Computed values

Compound & Symmetry & Functional & Result \\
\hline
Ta2MnPd9 & P4/mmm & r2SCAN+rVV10 & DOS within ~0.4 eV of E$_{F}$ 0.476 states/eV per atom; spin polarization near the Fermi level 5.91 %; highest spin magnetic moment among all atomic sites 4.422 Bohr magnetons \\
CmS$_{2}$ & #11 & MS1 & highest spin magnetic moment among all atomic sites 6.741 Bohr magnetons \\